Calculated properties

Within B3PW91, Sc₅CuSe₆S₂ (R3m) is found to have a calculated band gap of 2.28 eV.
Ca₃Y₃As₂PS₃ (Cm) was studied in hybrid DFT (HSE06), where its calculated band gap equals 1.07 eV.